Computed values

Experimentally, Gd (P63/mmc) has a bulk modulus of 37.6 GPa (298 K). hcp Gd was studied in DFT-LDA, where its compression modulus equals 41 GPa.

Experimentally, KSb5S8 (Pc) has an optical gap of 1.82 eV (crystalline). Within HISS, monoclinic KSb$_{5}$S$_{8}$ (space group Pc) (cell and ions relaxed in r2SCAN+rVV10) is found to have a computed bandgap of 2.5 eV.